Calculated properties

MACE-MPA-0 (machine-learned potential) gives hexagonal intermetallic Mo2Co3Pt in P-6m2 (remark: without LO-TO splitting) a maximum zone-center phonon frequency (no LO-TO splitting) of 188 1/cm.

vdW-DF-C09 gives tetragonal IrPtRu2Ni4Si4 in I4mm a net magnetic moment μ of 0.00 μB per atom.

DFT-PBEsol predicts that orthorhombic Al4CO4 in Cmc21 (uniaxial strain ε = +2.25% along [001]) has a strain energy Es of 3.010 meV per atom and a tension-positive uniaxial stress of 3.505 GPa.

HSEsol gives orthorhombic Al6P3As2Sb in Pmm2 (keeping the Ga6P3As2Sb lattice) a calculated band gap of 1.24 eV.

DFT-PBEsol predicts that tetragonal intermetallic Ta8Al in I4/mmm (under biaxial strain of +0.5% in the (001) plane) (remark: without LO-TO splitting) has a maximum zone-center phonon frequency (no LO-TO splitting) of 294 1/cm.

HISS gives orthorhombic intermetallic Fe2InPb in Imm2 (remark: doubtful: it includes the strain energy of another functional's geometry) a mixing energy relative to FeIn and FePb in the P6/mmm structure of -24.83 meV per atom.

MGGAC predicts that Mo3Ag in P2/m has a density of electronic states g(E) within roughly 0.2 eV on either side of the Fermi level of 0.732 states/eV per atom and a ⟨vF⟩ of 4.079 10⁵ m/s.

WC gives rhombohedral Cs2AuI (cesium gold iodide) in R3m a heat of formation of -0.91 eV/atom.

HSEsol gives orthorhombic Ti3Ni2PdGe3 (titanium nickel palladium germanide) in Amm2 a density of electronic states g(E) within roughly 0.4 eV on either side of the Fermi level of 0.362 states/eV per atom and a mixing energy relative to TiPdGe and TiNiGe in the P-62m structure of 2.973 meV per atom.

hybrid DFT (HSE06) predicts that tetragonal CaPt3B (calcium platinum boride) in P4mm has a heat of formation of -0.79 eV/atom.

PET-OMat-S (machine-learned potential) predicts that orthorhombic intermetallic TaNb in Cmme has a heat of formation of 0.00 eV/atom.

hybrid DFT (HSE06) predicts that rhombohedral MgPbF6 (magnesium lead fluoride) in R-3 has a calculated band gap of 4.12 eV.